Crystal, Space group, Case, Theory, Density of states within about 0.2 eV of the Fermi energy [states/eV per atom]
MnV3Ta2, "R-3m, No. 166", on the lattice of Zr2V3Mn, AM05, 0.522
A15 PtCr3, -, at 1.5 GPa, DFT-HSE06, 0.994